Calculated properties

compound  symmetry  method  shear elastic modulus [GPa]  Young's modulus [GPa]  ν  D_calc [g cm⁻³]  B [GPa]  universal anisotropic index
AlCa2O6Pd  P2_1/c  r2SCAN  84.0  218  0.30  4.79  179  0.15
AlCo2Sc2  Immm  r2SCAN  47.1  124  0.32  4.91  112  0.57
KLaS2  R-3m  r2SCAN+rVV10  25.8  64.3  0.25  3.51  41.5  0.52
BCuRh2  Cmcm  r2SCAN  82.2  220  0.34  10.1  225  0.77
As4GeSi2  I-42m  r2SCAN  39.1  95.8  0.22  4.55  57.8  0.41
MgMn2Se4  Fd-3m  r2SCAN  10.3  29.2  0.42  4.69  61.3  29
CuNi2Se4  Cmmm  r2SCAN  32.0  85.2  0.33  6.48  84.4  0.10
BaBi2Pt  Cmmm  r2SCAN+rVV10  22.1  58.5  0.32  10.2  53.3  4.3